Calculated properties

| formula | symmetry | system | functional | remark | result |
|---|---|---|---|---|---|
| B₂AsN | P-4m2, tetragonal | ε_biax = +1.5% in the (001) plane | hybrid DFT (HSE06) | - | unit-cell edge length a 3.016 Å; cell parameter along the c axis 4.237 Å; mass per unit volume 4.763 g/cc; average nearest-neighbor distance 1.788 Å; smallest first-neighbour distance of boron 1.724 Å; distance from B to its farthest first-shell neighbor 1.724 Å |
| Mo₄RuNb₂ | R3m, rhombohedral | - | hybrid DFT (HSE06) | - | calculated energy gap 0.00 eV |
| ZrY₂Mg₃ | P4/mmm, tetragonal | - | HISS+SOC | - | D(E) averaged from about 0.2 eV below to about 0.2 eV above EF 0.483 states/eV per atom |
| Au₂MoMg | P4/mmm, tetragonal | - | DFT (r2SCAN) | doubtful | D(E) averaged from about 0.2 eV below to about 0.2 eV above EF 0.487 states/eV per atom |
| GaAu | P-6m2, hexagonal | - | WC | - | D(E) averaged from about 0.2 eV below to about 0.2 eV above EF 0.282 states/eV per atom; ⟨vF⟩ 11.50 10⁵ m/s |
| ordered CdS₀.₆₂₅Te₀.₃₇₅ | P3m1, trigonal | - | DFT (r2SCAN) | doubtful: the gap is so narrow that the bands may be inverted | electron band mass 0.12 mₑ |
| Cu₂Be | I4/mmm, tetragonal | - | PET-OMat-S (machine-learned potential) | - | bulk modulus B0 144 GPa |
| cobalt monoboride | P6₃/mmc, hexagonal | - | PET-OMat-S (machine-learned potential) | - | wavenumber of the lowest-lying optical phonon at the Brillouin zone centre (negative if imaginary) 254.2 cm-1 |
| NbTiGe | P4/nmm, tetragonal | - | MS2 | - | D(E) averaged from about 0.2 eV below to about 0.2 eV above EF 0.604 states/eV per atom; ΔE relative to P-62m 78.19 meV per atom |
| ordered Sn₀.₅Ge₀.₂Si₀.₃ | R3m, rhombohedral | at 1 gigapascals | DFT (PBEsol) | - | volumetric strain -1.813 % |
| lithium azide | C2/m, monoclinic | - | DFT (PBEsol) | - | εs 9.4 |
| InPCl₆ | P312, trigonal | - | r2SCAN+D3(BJ) | - | formation energy from the elements -1.00 eV atom⁻¹ |
| Al₃PdLa₃Si₂ | P-62m, hexagonal | - | hybrid DFT (HSE06) | without LO-TO splitting | highest phonon wavenumber at q = 0 (without LO–TO splitting) 295 cm-1 |
| ScZrAuZn | P4mm | - | DFT (PBEsol) | - | D(E) averaged from about 0.2 eV below to about 0.2 eV above EF 0.947 states/eV per atom; ⟨vF⟩ 2.448 10⁵ m/s; G_VRH 28.79 GPa; VRH Young's modulus 79.63 GPa; C11 128.9 GPa; C12 101.3 GPa |
| Hg₄BeS₅ | I-4, tetragonal | - | MS1 | - | hole effective mass (harmonic mean over directions) 0.214 mₑ |
| ordered Mg₀.₂₅Hg₀.₇₅O | Cmmm, orthorhombic | - | DFT (PBEsol) | - | average volume per atom 13.2 Å^3/atom |
| BiTi₂ | I4/mmm, tetragonal | +3% (100) biaxial strain, out-of-plane dimension fixed | MS0 | - | D(E) averaged from about 0.2 eV below to about 0.2 eV above EF 1.087 states/eV per atom |
| PtAgIrNb | Pmmm, orthorhombic | in the unit cell of NbIrRhPt | HSE03 | - | D(E) averaged from about 0.2 eV below to about 0.2 eV above EF 0.796 states/eV per atom; ⟨vF⟩ 3.655 10⁵ m/s |
| Ti₂Se | P4/nmm, tetragonal | - | revTPSS | - | D(E) averaged from about 0.2 eV below to about 0.2 eV above EF 0.844 states/eV per atom |
| SnMgPb₃S₅ | R3m, rhombohedral | - | PET-OMat-S (machine-learned potential) | - | C44 40.81 GPa; polycrystalline Poisson's ratio ν (Hill average) 0.288; polycrystalline longitudinal elastic wave velocity vl 3.826 km s⁻¹; polycrystalline shear wave velocity 2.086 km s⁻¹; elastic-constant Debye temperature TD 237.8 K |
| SrCaY4Ag4Au2 | Imm2 | - | hybrid DFT (HSE06) | - | formation energy from the elements -0.49 eV atom⁻¹ |
| InSiCN | P3m1, trigonal | - | TM | - | electron band mass 0.22 mₑ |
| CdB₂SiO₆ | R-3, rhombohedral | - | MACE-MPA-0 (machine-learned potential) | - | C44 46.08 GPa; polycrystalline Poisson's ratio ν (Hill average) 0.288; polycrystalline longitudinal elastic wave velocity vl 7.659 km s⁻¹; polycrystalline shear wave velocity 4.178 km s⁻¹; elastic-constant Debye temperature TD 656.3 K |
| Hg5SSeTe3 | R3m | -1% uniaxial strain along [0001] | DFT (r2SCAN) | - | strain energy per atom 0.543 meV per atom; uniaxial stress (+ tensile, − compressive) -0.525 GPa |
| titanium monoxide | P-62m, hexagonal | ε_biax = +1.5% in the (0001) plane | PBEsol+DMFT | - | largest local d moment surviving at long times in the paramagnet 0.059 μ_B; largest instantaneous d-shell moment m_inst 1.477 μ_B; quasiparticle mass enhancement factor m*/mb 1.226 |
| ordered In₀.₅Al₀.₅Te | Cm, monoclinic | - | DFT (LDA) | - | formation energy from the elements -0.35 eV atom⁻¹ |
| AuMgBa | P4/nmm, tetragonal | - | optB86b-vdW | - | average volume per atom 29.0 Å^3/atom |
| Cd2Fe3Si | R-3m | +2.4% biaxial strain in the (0001) plane, other dimensions held | DFT (r2SCAN) | doubtful | strain energy per atom 12.88 meV per atom |
| Ru₂Nb₂CN | Pm, monoclinic | in the unit cell of Mo₂Ru₂CN | vdW-DF-cx | - | D(E) averaged from about 0.2 eV below to about 0.2 eV above EF 0.685 states/eV per atom |
| Hf₃Sc₂N₄ | P-3m1, trigonal | - | PET-OMAD-S (machine-learned potential) | - | G_VRH 123.2 GPa; VRH Young's modulus 305.2 GPa; C11 378.9 GPa; C12 91.29 GPa; C13 113.1 GPa; C33 359.0 GPa |
| LiScIrP | F-43m | - | hybrid DFT (HSE06) | - | calculated energy gap 0.70 eV |
| CaAsN | P2₁/m, monoclinic | - | DFT (r2SCAN) | - | wavenumber of the lowest-lying optical phonon at the Brillouin zone centre (negative if imaginary) 86.53 cm-1 |